Calculated properties

- wurtzite AlN with La on 16.7% of the cation sites, (0001) film at -3% biaxial strain, one quasi-random Al40La8N48 cell: DFT-PBEsol (remark: not checked against measurements) static dielectric constant perpendicular to c at fixed strain 11.72, static dielectric constant parallel to c at constant strain, ε∥^S 13.91
- reaction HfF₄(NH₃)(g) + e⁻ → HfF₄(g) + NH₃⁺(g) + 2e⁻: CCSD(T)//ωB97X-D3(BJ) (remark: not checked against measurements) thermochemical threshold at 0 K 11.16 eV
- Zn_3 cluster on monolayer WSe₂, most stable configuration found, no reaction with the surface: r2SCAN+rVV10 (remark: this method missed its lab check) energy gain per atom on clustering of isolated adatoms (positive if clustering is favourable) 0.25 eV, binding energy of one atom to the rest of the adsorbed cluster, relative to an isolated adatom (positive if bound) 0.56 eV, E_form per atom (vs. bulk metal) 1.25 eV, per-atom atomisation energy of the adsorbed cluster into gas-phase atoms, leaving the clean slab 0.43 eV
- HNMe2 adsorbed on bare Mo(110), coverage 0.89 per nm², intact: RPA@PBEsol//r2SCAN+rVV10 (remark: not checked against measurements) adsorption energy E_ads (negative = exothermic) -1.22 eV
- product complex for the gas-phase ligand-exchange reaction MoCl₅ + Zn(C₂H₅)₂ → Mo(C₂H₅)Cl₄ + Zn(C₂H₅)Cl, doublet state: ωB97M-V//ωB97X-D3(BJ) (remark: not checked against measurements) relative enthalpy ΔH at 298 K (isolated reactants taken as zero) -190.5 kJ/mol
- (100)-oriented LiF surface, reaction Li(CH3CN)* + F* → Li vacancy + LiF(CH3CN)(g) at a top Li atom (originally bonded to 5 F), 1.18 nm² supercell: RPBE//r2SCAN+rVV10 (remark: not checked against measurements) E_des of the etch product 2.32 eV
- gas-phase dissociative electron attachment e⁻ + SnMe3(OAc) → SnMe3⁻ + OAc: ωB97M-V//ωB97X-D3(BJ) (remark: not checked against measurements) thermochemical threshold at 0 K 2.66 eV
- wurtzite Al0.75Sc0.25N with Ca on 4.17% of the cation sites and O on 4.17% of the anion sites, stress-free, one quasi-random Al34Sc12Ca2N46O2 cell: DFT-HSE06 (remark: not checked against measurements) a 3.248 Å, lattice parameter c 5.008 Å
- aqueous cleavage of the Si-O bond of Si(OCH3)2(CH2OC(O)(CH2CH2CH3))-OCH3 by acid hydrolysis with H3O⁺, 3 added explicit waters, c(etchant) = 1 mol/L, along the associative path: LC-ωPBE-D3(BJ)/SMD//B3LYP-D4 (remark: this method missed its lab check; probably too high, as the hydronium must stay beside the bond) ΔG of the reactant complex vs. separated reactants (25 °C) 22.6 kJ/mol, Gibbs free energy difference ΔG at 25 °C of transition state 1 (Si-O formation accompanied by H transfer) with respect to the sum of the isolated reactants 63.8 kJ/mol, Gibbs free energy of the first intermediate (adduct) relative to the separated reactants at 25 °C 59.6 kJ/mol, relative free energy at 25 °C of the adduct formed as the second intermediate, with the sum of the isolated reactants set to zero 59.1 kJ/mol, G_rel of transition state 2 (H transfer and Si–O bond rupture, 25 °C, zero at the isolated reactants) 71.8 kJ/mol, G(product complex) − G(separated reactants) at 25 °C 31.9 kJ/mol
- adsorbed CO₂ on clean Pnma NiSi(010), with b the shortest cell edge, molecular adsorption, coverage 0.89 nm⁻²: rev-vdW-DF2 (remark: not checked against measurements; may include a relaxation of the slab itself; the thin slab distorts; the surface is metastable, as it has a lower form) adsorption energy E_ads (negative = exothermic) -1.07 eV
- a-SiO₂ (4.1 OH/nm²), reaction OH* + tBuCOOH → O2CtBu* + H2O (tBuCOOH = pivalic acid), surface cell area 1.45 nm²: optB88-vdW//r2SCAN+rVV10 (remark: not checked against measurements; one patch of a glass that a learned potential made; the slab has a lower form) energy of the adsorbed products relative to the separated reactants -0.58 eV, energy of the separated products relative to the separated reactants -0.25 eV, reaction energy for desorption of the gaseous product 0.33 eV
- pristine W(110), reaction Mo(CO)6 → Mo(CO)5* + CO* at a full inhibitor layer of hexafluoroacetylacetone (enol) (bound by Hhfac → C5HO2F6* + ½ H2; 2.0 per nm²), surface cell area 1.48 nm²: rev-vdW-DF2//r2SCAN+rVV10 (remark: not checked against measurements; the inhibitors move aside, over an unknown barrier) energy of the adsorbed products relative to the separated reactants -0.67 eV
- the gas-phase dissociation SeCl(SMe) → Se(SMe) + Cl: ωB97M-V//ωB97X-D3(BJ) (remark: not checked against measurements) bond cleavage energy at 0 K 2.38 eV
- amorphous phase of In-Ga-Zn-O with 10:1:1 cation stoichiometry, O atom (bonded to 3 In; 2.96 Å from the defect) at an O vacancy (charge +2; the missing O was bonded to 3 In; nearest metals In at 2.3 Å, In at 2.3 Å, In at 2.5 Å, In at 3.1 Å and In at 3.2 Å): DFT-r2SCAN (remark: such values missed their lab check; a learned potential made the glass) electric quadrupole coupling constant C_Q of the O-17 nucleus 4.42 MHz, ηQ 0.71
- InCl₃ adsorbed on the clean anatase TiO₂(101) surface, molecular adsorption, coverage 0.86 nm⁻²: rev-vdW-DF2//r2SCAN+rVV10 (remark: not checked against measurements; counts from the monomer, though the vapour can be largely dimers) adsorption energy E_ads (negative = exothermic) -1.84 eV
- a C dangling bond (backed by three Si) near the interface of Al2O3 on 4H-SiC(0001), 0.9 Å into the 4H-SiC from interface 2, the C face, (000-1), of 4H-SiC against Al2O3, total charge 0, reaction: C• + H2 → C-H + H: DFT-r2SCAN (remark: one path at one site in one model; the released atom ends up bonded, not free; the start is hardly a minimum; the same calculation in HSE06 missed its lab check) activation energy of the forward reaction 0.02 eV